Calculated properties

LAK on r2SCAN geometries run on amorphous InGaZnO4 quenched at 3 K/ps, O atom (bonded to 1 In, 1 Ga and 2 Zn; 3.06 Å from the defect) at interstitial H (charge +1; as a hydroxyl; nearest metals In at 2.6 Å, Zn at 2.6 Å, In at 2.6 Å, Ga at 2.7 Å and Zn at 2.9 Å) (remark: such values missed their lab check; a learned potential made the glass; includes a lasting rearrangement of the glass) finished: ¹⁷O quadrupole coupling C_Q (eQV_zz/h) = 2.91 MHz